{"compound": "monoclinic Hf5MoN6", "space_group": "C2/m, no. 12", "system": "dilute Rh solute", "method": "r²SCAN", "dilute heat of solution of Rh [eV]": 0.19, "heat of solution of rhodium at its solubility limit [eV]": 0.64, "relaxation volume of the Rh solute [Å³]": 4.4}
{"compound": "Ti4C3", "space_group": "C2/m", "system": "dilute Rh solute", "method": "PBEsol", "dilute heat of solution of Rh [eV]": 1.45, "heat of solution of rhodium at its solubility limit [eV]": 2.61, "relaxation volume of the Rh solute [Å³]": -0.7}
{"compound": "FeSi2", "space_group": "P4/mmm", "system": "dilute Rh solute", "method": "r²SCAN", "dilute heat of solution of Rh [eV]": -0.82, "heat of solution of rhodium at its solubility limit [eV]": 0.90, "relaxation volume of the Rh solute [Å³]": 8.5}
{"compound": "Co6AlSi", "space_group": "P4/mmm", "system": "dilute Rh solute", "method": "r²SCAN", "dilute heat of solution of Rh [eV]": -0.42, "heat of solution of rhodium at its solubility limit [eV]": 0.80, "relaxation volume of the Rh solute [Å³]": 4.8}
{"compound": "tetragonal MnCo8", "space_group": "I4/mmm, no. 139", "system": "dilute Rh solute", "method": "r²SCAN", "dilute heat of solution of Rh [eV]": -0.33, "heat of solution of rhodium at its solubility limit [eV]": 0.06, "relaxation volume of the Rh solute [Å³]": 1.7}
{"compound": "Hf3CN2", "space_group": "Immm", "system": "dilute Rh solute", "method": "r²SCAN", "dilute heat of solution of Rh [eV]": 1.79, "heat of solution of rhodium at its solubility limit [eV]": 2.30, "relaxation volume of the Rh solute [Å³]": 3.2}
{"compound": "tetragonal ScZrN2", "space_group": "P4/mmm, no. 123", "system": "dilute Rh solute", "method": "r²SCAN", "dilute heat of solution of Rh [eV]": 1.82, "heat of solution of rhodium at its solubility limit [eV]": 2.15, "relaxation volume of the Rh solute [Å³]": 0.3}
{"compound": "cubic CoNi3Si8", "space_group": "Pm-3m, no. 221", "system": "dilute Rh solute", "method": "r²SCAN", "dilute heat of solution of Rh [eV]": -1.76, "heat of solution of rhodium at its solubility limit [eV]": -0.04, "relaxation volume of the Rh solute [Å³]": 8.4}